Computed values

bare MgO(100), ligand transfer O* + PCl3 → O-PCl2* + Cl*, which hands Cl to a top Mg atom (originally bonded to 5 O), 1.41 nm² cell by HSE06-D3(BJ)//r2SCAN+rVV10 (remark: not checked against measurements; a higher saddle may lie on the way; the saddle covers only a later part of the step; the saddle covers only part of the step; the saddle may be that of another motion) → reverse barrier 0.05 eV